Calculated properties

Ba5Ru2O9I2(0001) surface (R3m)
functional: r2SCAN+rVV10
surface energy: 0.1 J/m²

Sc3HgC (Pm-3m)
functional: DFT-r2SCAN
energy of formation: -0.7 eV per atom

Mn2Co2Ni2SnGe (P-4m2)
functional: DFT-r2SCAN
largest atomic moment: 3.60 μB
magnetisation: 1.09 T

HfV11O30 (Pm)
functional: r2SCAN+U
remark: the magnetic order is undecided
largest atomic moment: 0.75 μB
magnetisation: 0.02 T
lead of parallel spins over the best other order: 0.0 meV per magnetic atom

Pd3Te2 (Cmcm)
functional: DFT-r2SCAN
energy of formation: -0.3 eV per atom

BaPdGa6 (P4/mmm), (101) surface
functional: r2SCAN+rVV10
work function: 3.1 eV

ScHf2TaCo4Sb4 (P-42m)
functional: DFT-r2SCAN
bulk modulus: 151 GPa

Y2Bi2Ni2ThO4 (I4/mmm)
functional: r2SCAN+rVV10
volume: 18 Å³ per atom